the decomposition of surface-bound HCOOH to surface-bound HCOO and H on Mo(110) with 10.7 coadsorbed O atoms per nm² (A = 1.12 nm²) was studied in r2SCAN+rVV10//rev-vdW-DF2 (remark: the same calculation in rev-vdW-DF2 missed its lab check on clean surfaces' barriers; the layer has a lower arrangement that the search missed; counts from the reactant's rearranged layer; the top may be too high, as its layer is in a higher form than the reactant's; any barrier to entering the layer is left out), where its TS energy vs. gas-phase reactant equals -0.27 eV.